First-principles data

Task: estimate the HSE06 on r2SCAN geometries result for an In atom (bonded to 4 O; to 5 O without the defect; 2.72 Å from the defect) at an O vacancy holding one H (charge -1; as H on metal; the missing O was bonded to 1 In, 1 Ga and 1 Zn; nearest metals Ga at 1.8 Å, Zn at 2.1 Å, In at 2.7 Å, In at 3.0 Å and Zn at 3.0 Å) in amorphous In-Ga-Zn-O (In:Ga:Zn = 5:1:6) (remark: such values missed their lab check, which had only other elements; a learned potential made the glass; it may ionize in a larger cell; metals trap two of the electrons, and in HSE06 such forms are almost never as stable as charge +1; includes a lasting rearrangement of the glass).
Answer: ¹¹⁵In C_Q -283 MHz

Q: What does LAK on r2SCAN geometries give for an In atom (bonded to 6 O; 2.61 Å from the defect) at interstitial H (charge +1; as a hydroxyl; nearest metals Zn at 2.2 Å, Ga at 2.4 Å, Zn at 2.4 Å, In at 2.6 Å and In at 2.8 Å) in amorphous In-Ga-Zn-O (In:Ga:Zn = 2:1:1) (remark: such values missed their lab check, which had only other elements; a learned potential made the glass)?
A: The ¹¹⁵In C_Q is 95 MHz.

Task: estimate the LAK on r2SCAN geometries result for an In atom (bonded to 6 O; 3.70 Å from the defect) at interstitial H (charge -1; as H on metal; nearest metals Zn at 1.6 Å, In at 2.0 Å, Zn at 2.3 Å, Zn at 2.8 Å and In at 3.3 Å) in amorphous In-Zn-O with In:Zn = 1:2 (remark: such values missed their lab check, which had only other elements; a learned potential made the glass; usually not the lowest form at this charge).
Answer: ¹¹⁵In C_Q -220 MHz

Q: What does LAK on r2SCAN geometries give for an In atom (bonded to 6 O; 2.64 Å from the defect) at interstitial H (charge +1; as a hydroxyl; nearest metals Zn at 2.4 Å, In at 2.6 Å, In at 2.7 Å, Ga at 2.9 Å and In at 3.4 Å) in amorphous InGaZnO4 with a low mass density of 5.53 g cm⁻³ (remark: such values missed their lab check, which had only other elements; a learned potential made the glass; includes a lasting rearrangement of the glass)?
A: The ¹¹⁵In C_Q is 207 MHz.

Task: estimate the LAK on r2SCAN geometries result for an In atom (bonded to 5 O; 3.14 Å from the defect) at interstitial H (charge -1; as H on metal; nearest metals In at 1.9 Å, In at 2.0 Å, In at 2.9 Å, In at 3.1 Å and In at 3.1 Å) in amorphous In2O3 (remark: such values missed their lab check, which had only other elements; a learned potential made the glass; usually not the lowest form at this charge).
Answer: ¹¹⁵In C_Q 139 MHz

Task: estimate the r2SCAN result for an In atom (bonded to 5 O; 3.62 Å from the defect) at an O vacancy holding one H (charge -1; as H on metal; the missing O was bonded to 3 In; nearest metals In at 1.8 Å, In at 2.0 Å, In at 2.5 Å, Zn at 2.6 Å and In at 3.6 Å) in amorphous In-Ga-Zn-O (In:Ga:Zn = 3:1:1) (remark: such values missed their lab check, which had only other elements; a learned potential made the glass; metals trap two of the electrons, and in HSE06 such forms are almost never as stable as charge +1).
Answer: ¹¹⁵In C_Q -303 MHz and electric field gradient asymmetry parameter 0.83

Q: What does HSE06 on r2SCAN geometries give for an In atom (bonded to 6 O; 3.24 Å from the defect) at interstitial H (charge -1; as H on metal; nearest metals Zn at 1.7 Å, Zn at 1.7 Å, In at 3.0 Å, In at 3.2 Å and Ga at 3.3 Å) in amorphous In-Ga-Zn-O (In:Ga:Zn = 3:1:2) (remark: such values missed their lab check, which had only other elements; a learned potential made the glass; the structure isn't a minimum in HSE06; usually not the lowest form at this charge; includes a lasting rearrangement of the glass)?
A: The ¹¹⁵In C_Q is -112 MHz.

Q: What does HSE06 on r2SCAN geometries give for an In atom (bonded to 6 O; 3.80 Å from the defect) at an O vacancy (charge 0; the missing O was bonded to 3 In; nearest metals In at 1.7 Å, In at 1.8 Å, In at 2.8 Å, In at 3.3 Å and In at 3.7 Å) in amorphous In-Zn-O with In:Zn = 2:1 (remark: such values missed their lab check, which had only other elements; a learned potential made the glass)?
A: The ¹¹⁵In C_Q is 140 MHz.

Task: estimate the LAK on r2SCAN geometries result for an In atom (with a share of the trapped electrons; neighbours O at 2.12, 2.23, 2.29 and 2.51 Å; H at 2.33 Å; nearest metal In at 2.98 Å; 2.1 Å from the defect) at an O vacancy holding one H (charge -1; as H on metal; the missing O was bonded to 2 In and 1 Zn; nearest metals Zn at 1.8 Å, In at 2.1 Å, In at 2.3 Å, In at 3.3 Å and In at 3.4 Å) in amorphous In-Ga-Zn-O (In:Ga:Zn = 2:1:3) (remark: such values missed their lab check, which had only other elements; a learned potential made the glass; metals trap two of the electrons, and in HSE06 such forms are almost never as stable as charge +1; includes a lasting rearrangement of the glass; the sign means little, as η is near 1).
Answer: ¹¹⁵In C_Q -241 MHz and electric field gradient asymmetry parameter 0.97

Task: estimate the HSE06 on r2SCAN geometries result for an In atom (bonded to 6 O; 3.11 Å from the defect) at an O vacancy holding two H (charge +2; as one H on metal and a hydroxyl; the missing O was bonded to 2 In, 1 Ga and 1 Zn; nearest metals Ga at 1.8 Å, In at 2.2 Å, Zn at 2.5 Å, In at 2.5 Å and In at 3.6 Å) in amorphous In-Ga-Zn-O (In:Ga:Zn = 2:3:1) (remark: such values missed their lab check, which had only other elements; a learned potential made the glass).
Answer: ¹¹⁵In C_Q 219 MHz

Q: What does r2SCAN give for an In atom (bonded to 5 O; to 4 O without the defect; 3.78 Å from the defect) at interstitial H (charge +1; as a hydroxyl; nearest metals In at 2.5 Å, In at 2.7 Å, In at 2.7 Å, Zn at 2.8 Å and Zn at 2.9 Å) in amorphous In-Zn-O with In:Zn = 1:1 (remark: such values missed their lab check, which had only other elements; a learned potential made the glass; includes a lasting rearrangement of the glass)?
A: The ¹¹⁵In C_Q is -382 MHz and the electric field gradient asymmetry parameter is 0.49.

Task: estimate the r2SCAN with semicore states result for an In atom (bonded to 6 O at 2.03 to 2.37 Å) in amorphous In-Ga-Zn-O (In:Ga:Zn = 4:2:3) (pristine, quenched model 1) (remark: such values missed their lab check, which had only other elements; a learned potential made the glass).
Answer: ¹¹⁵In C_Q -316 MHz